Computed values

With LAK with a full core hole on r²SCAN geometries, we obtain for an O atom (neighbours Ga at 1.84 Å (which has 4 O), Ga at 1.86 Å (4 O), Zn at 2.22 Å (5 O)) in a-InGaZnO₄ at a low density of 5.53 g/cm³ (pristine, quenched model 1, 1 eV broadening, energies calibrated against the measured ZnO peak) (remark: such values missed their lab check; a learned potential made the glass) an O K-edge absorption threshold (taken at a cross-section of 0.25 Mb) of 532.32 eV, a centroid energy of the O K-edge absorption spectrum between 528 and 548 eV of 538.41 eV, a 1st peak energy in O K-XANES (of 3 peaks) of 534.9 eV, an O K-edge absorption peak energy (2nd of 3 peaks) of 540.0 eV and an O K-edge absorption peak energy (3rd of 3 peaks) of 546.1 eV.